DFT results

Calculations on a substitutional Ag impurity at the Hf site in B1 hafnium mononitride (1-in-27 replacement) with PET-MAD-S 1.6 (machine-learned potential) yield a substitution energy of 4.1 eV.